Calculated properties

At the PBEsol on HSE06 geometries level, the P–H complex (P_Si–H_i) in 4H-SiC (4H polytype, charge +1, spin 1/2, on the hexagonal site of Si, about C3v symmetry, nucleus: C with 1 P at 1.77 Å and 3 Si at 1.92 to 1.93 Å, 1.77 Å from the atom with the most spin, mean of 3 alike) (remark: this charge is never the stable one) shows a carbon-13 contact hyperfine coupling of 14.6 MHz, an axial component b of the carbon-13 hyperfine tensor (A∥ = a + 2b) of 4.66 MHz and a site spin magnetisation (Voronoi-cell integration) of 0.049 electrons.
According to r2SCAN on HSE06 geometries, the N–vacancy complex (NC–VC) in diamond (C) (charge -1, spin 1, about C3v symmetry, nucleus: C with 3 C at 1.49 to 1.50 Å, with the most spin, mean of 3 alike) (remark: in a test radical the isotropic part was over 25% off the all-electron value) has a carbon-13 contact hyperfine coupling of 149 MHz and an axial component b of the carbon-13 hyperfine tensor (A∥ = a + 2b) of 28.6 MHz.